Calculated properties

amorphous In-Ga-O with In:Ga = 3:1, O atom (bonded to 2 In and 1 Ga at 1.85 to 2.22 Å), defect-free, quenched sample 5 / LAK on r2SCAN geometries (remark: such values missed their lab check; a learned potential made the glass) / C_Q(¹⁷O): 5.20 MHz
monoclinic HfO2, defect pair of the Cu interstitial and Ca at the Hf position (Cu_i–Ca_Hf), charge -3 / r²SCAN / net Bader charge of one hafnium atom located 3.1 Å from the centre of the defect: 2.46 e / mean Bader charge on 2 O atoms at 3.2 Å from the defect centre: -1.32 e / net Bader charge of one hafnium atom located 3.3 Å from the centre of the defect: 2.61 e / net Bader charge of one oxygen atom located 3.4 Å from the centre of the defect: -1.36 e / net Bader charge of one hafnium atom located 3.5 Å from the centre of the defect: 2.45 e / net Bader charge of one oxygen atom located 3.6 Å from the centre of the defect: -1.35 e
aqueous-phase deprotonation reaction [Pd(C2H7NO)(H2O)2]²⁺ → [Pd(C2H6NO)(H2O)2]⁺ + H⁺, ligand, in any protonation state: ethanolamine / PBE0-D3(BJ)/SMD//B3LYP-D4 with no outer waters and a literature proton hydration energy (remark: the same calculation in ωB97M-V/SMD missed its lab check; the method's mean absolute error on like measurements is 4.1 log units) / pK_a at 25 °C: 0.9
Cu (space group Fm-3m), Co_Cu–F_Cu defect pair, 108-site supercell / r²SCAN / Co–F separation in the most stable configuration found: 2.09 Å
Br/Si(100) at a coverage of 13.5 nm⁻² (substrate initially bare with p(2×2) buckled dimers), recoil ejection of Si2Br5 from the surface, kick along the outward normal to the group Si2Br5 as a whole, which has 1 Si-Si bond to the surface and whose Si lies 3.48 Å below the highest atom, 1.18 nm² cell at 0 K / RPBE on r2SCAN geometries (remark: the same calculation in r2SCAN missed its lab check on differences between elements' cohesive energies) / unrelaxed removal energy of neutral Si2Br5 (all atoms fixed): 1.01 eV
(Mg, W)-codoped t-Hf0.5Zr0.5O2 (P42/nmc) with dopants on 3.12% and 3.12% of cation sites, respectively, stress-free, one quasi-random Hf15Zr15MgWO64 cell / HSE06 on r2SCAN+rVV10 geometries (remark: not checked against measurements) / calculated Eg (counting any defect levels): 4.24 eV
amorphous phase of In-Ga-Zn-O with 10:1:1 cation stoichiometry, Zn atom (bonded to 4 O; 3.68 Å from the defect) at an O vacancy (charge 0; the missing O was bonded to 3 In and 1 Zn; nearest metals In at 2.1 Å, In at 2.1 Å, Zn at 2.6 Å, In at 2.9 Å and Zn at 3.7 Å) / r²SCAN (remark: not checked against measurements; a learned potential made the glass; with the core hole its sign may differ) / ΔEB(Zn 1s, initial state) with respect to the pristine-film Zn average: 0.23 eV / initial-state contribution to the Zn 1s binding energy shift, referenced to the same atom with no defect present: -0.09 eV
wurtzite GaN (space group P63mc), defect pair of Fe at the Ga position and B at the Ga position (Fe_Ga–B_Ga), charge +1, spin 3, about C1 symmetry, nucleus: Ga with 4 N at 1.93 to 1.94 Å, 4.49 Å from the atom with the most spin / r2SCAN on HSE06 geometries (remark: a state with opposed spins is lower; not HSE06's ground state; the isotropic part lacks core polarization; in a test radical the isotropic part was over 25% off the all-electron value) / isotropic hyperfine parameter a(⁶⁹Ga): -16.9 MHz / anisotropic part (A∥ − a_iso)/2 of the ⁶⁹Ga hyperfine interaction: 0.25 MHz
capacitor at V = 0 (film: wurtzite ZnO (0001), both electrodes: TiN (111) with N termination), 8 cation planes thick, rock-salt TiN strained to fit the film, single domain, at the interface that the polarization points toward / r2SCAN+rVV10 (remark: not checked against measurements; an electrode reconstructed; an interface reacted) / areal density of Zn(film)–N(electrode) contacts: 11.1 per nm² / shortest Zn(film)–N(electrode) distance: 2.01 Å / mean contact distance d(Zn_film–N_electrode): 2.13 Å / areal density of Zn(film)–Ti(electrode) contacts: 14.3 per nm² / shortest Zn(film)–Ti(electrode) distance: 2.99 Å / mean contact distance d(Zn_film–Ti_electrode): 3.14 Å
antiparallel bilayer of GaSe-type AlSe on GaSe midway between AbbA BaaB and AbbA CbbC stacking, sites lettered from the bottom, anions in capitals, strained to a common lattice / rev-vdW-DF2 (remark: not checked against measurements) / electrostatic potential offset between vacuum plateaus (top minus bottom): 36.4 mV
alpha-quartz SiO2 (space group P3221), F on O's site next to Zr on Si's site, in its lowest form at each charge / DD-r2SCAN (remark: not checked against measurements) / relaxation volume of the defect with charge -1, electron chemical potential at the VBM: 32.8 Å^3 / relaxation volume of the defect with charge -1, electron chemical potential at the CBM: 12.1 Å^3 / rate of change of the formation energy with equibiaxial tensile strain in (001), charge -1, Fermi level at the top of the valence band: -146 meV/% / strain sensitivity of the defect formation energy under [100] uniaxial tensile stress, signed minimum over orientations (q = -1, Fermi level at VBM): -123 meV/% / upper limit over orientations of the formation energy vs. tensile strain slope, uniaxial stress along [100], charge -1, Fermi energy at the valence band edge: 2 meV/%
gaseous Ti(OMe)4(SMe2)⁺, doublet, cation of: (dimethyl sulfide)tetramethoxotitanium / ωB97X-D3(BJ) / highest Hirshfeld spin population on any one OMe ligand: 0.22 / Hirshfeld spin population on the dimethyl sulfide ligand: 0.75